DFT results

baddeleyite-type HfO2, F–Ti complex (FO–TiHf), charge 0, spin 1/2, on the O site with 3 Hf at a mean 2.08 Å, about C1 symmetry, nucleus: Ti with 6 O at 2.00 to 2.32 Å and 1 F at 2.21 Å, part of the defect and with the most spin; PBEsol on HSE06 geometries (remark: transition-metal guests' couplings missed their lab check; the orbital term is left out, and may be large); ⁴⁷Ti anisotropic hyperfine coupling b (A∥ = a + 2b) 15.9 MHz
4H-SiC, Cl–Ti complex (ClC–TiSi), 4H polytype, charge +1, spin 1, on the quasi-cubic site of C and the quasi-cubic site of Si, about Cs symmetry, nucleus: Ti with 4 C at 1.96 to 2.38 Å, 1 Cl at 2.41 Å and 1 Si at 2.63 Å, part of the defect and with the most spin; HSE06 (remark: transition-metal guests' couplings missed their lab check; the ground state is unsure; the orbital term is left out, and may be large); ⁴⁷Ti anisotropic hyperfine coupling b (A∥ = a + 2b) 6.19 MHz
tetragonal SrTiO3, Pd-on-Ti substitution (PdTi), charge -2, spin 1, about Ci symmetry, nucleus: Ti with 6 O at 1.80 to 2.02 Å, 3.89 Å from the atom with the most spin, mean of 2 alike; PBEsol on HSE06 geometries (remark: hardly checked against measurements for such a metal; some of the distortion may be the host's own; the orbital term is left out, and may be large); ⁴⁷Ti anisotropic hyperfine coupling b (A∥ = a + 2b) -0.83 MHz
rocksalt MgO, B–Ti complex (BMg–TiMg), charge +2, spin 1/2, about C1 symmetry, nucleus: Ti with 6 O at 1.97 to 2.15 Å, part of the defect and with the most spin; PBEsol on HSE06 geometries (remark: transition-metal guests' couplings missed their lab check; the orbital term is left out, and may be large); ⁴⁷Ti anisotropic hyperfine coupling b (A∥ = a + 2b) 16.0 MHz